DFT results

compound; space group; system; method; remark; result
baddeleyite (ZrO2); -; Ca–Cl complex (Ca_{Zr}–Cl_{O}), charge -2, spin 1/2, on the O site with 3 Zr at a mean 2.09 Å, about C1 symmetry, nucleus: Zr with 7 O at 2.06 to 2.29 Å, 5.56 Å from the atom with the most spin; DFT-HSE06; not checked against measurements; "quadrupolar coupling constant of ⁹¹Zr -25.7 MHz; quadrupolar asymmetry parameter η_Q 0.44"
HfZrO4; Pc; La on Zr's site next to interstitial H, polar orthorhombic phase, Hf and Zr in alternate (001) planes, charge +1, spin 1/2, about C1 symmetry, nucleus: Zr with 7 O at 2.02 to 2.27 Å, 2.12 Å from the atom with the most spin; DD-PBE0 on HSE06 geometries; a lower, rearranged state exists; "quadrupolar coupling constant of ⁹¹Zr 37.0 MHz; spin density integrated over the atom's Voronoi cell -0.012 electrons"